First-principles data

Compound, Symmetry, System, Functional, Result
macedonite (lead titanium oxide), -, interstitial K atom, DD-RSH-CAM, "shortest K–O separation, defect charge +1 2.41 angstrom; shortest K–O separation, defect charge 0 2.42 angstrom"
MgAl2O4 spinel, Fd-3m, K on Al's site, DD-RSH-CAM, "shortest K–O separation, defect charge -1 2.27 angstrom; K off-site displacement, q = -1 0.10 angstrom; shortest K–O separation, defect charge -2 2.34 angstrom; K off-site displacement, q = -2 0.00 angstrom"